NbOI2-structured monolayer HfOBr2, optimized from a polar starting geometry by r2SCAN (remark: the same calculation in r2SCAN+rVV10 missed its lab check; it has no polar well) => polar displacement of the metals along the metal-oxygen chain axis 0.000 Å